First-principles data

GaAl2As3 in I-4m2, at 3 GPa | r2SCAN (remark: without LO-TO splitting) | highest zone-center phonon frequency: 408 cm-1
In5P4Sb in I-4 | PET-OMat-S (machine-learned potential) (remark: without LO-TO splitting) | highest zone-center phonon frequency: 314 cm-1
rhombohedral Mg2CdZn2S5 in R3m | HSE06 (remark: without LO-TO splitting) | highest zone-center phonon frequency: 405 cm-1
tetragonal BeZnGe2N4 in I-4, pressure: 3 GPa | r2SCAN (remark: without LO-TO splitting) | highest zone-center phonon frequency: 777 cm-1